compound  system  theory  remark  energy relative to the rutile phase [meV per formula unit]
brookite GeO2  no external stress  HSE06 on r²SCAN+rVV10 geometries  the same calculation in r2SCAN+rVV10 missed its lab check; the brookite cell's phonons weren't tested  173.1